crystal; symmetry; case; method; result
Bi₃Sb₂Te₂; C2/m; -; DFT (PBEsol); electronic DOS in a window of about ±0.2 eV centered on the Fermi energy 0.305 states/eV per atom
Fe4B3; C2/c; (001) surface, 7.4 Å film; DFT (PBEsol); "electronic DOS in a window of about ±0.2 eV centered on the Fermi energy 0.702 states/eV per atom; spin polarization ratio near the Fermi energy -43.46 %; maximum site-projected spin moment 2.190 μB"
CuPdSr₂As₂; P-6m2; -; DFT (LDA); electronic DOS in a window of about ±0.2 eV centered on the Fermi energy 0.305 states/eV per atom
(110)-oriented GaCuAuSc surface; F-43m; 6.7 Å thick film; r2SCAN+SOC; electronic DOS in a window of about ±0.2 eV centered on the Fermi energy 0.447 states/eV per atom